First-principles data

Crystal; Case; Method; Remark; Minimum H-Ta distance from the solute [Å]; Minimum H-Mo distance from the solute [Å]; QTAIM charge of the H solute [e]; Voronoi volume of the H solute [Å³]
H at the coincidence interface of Mo(110) with Ta-terminated WC-type TaN(0001); most stable site, one solute atom per 1.05 nm², matched at 15:14 surface cells, rotated by 0.4°, TaN strained by 1.4% and -0.7%; r2SCAN; an idealized interface, with no sites tried inside the TaN; 1.99; 2.03; -0.65; 9.5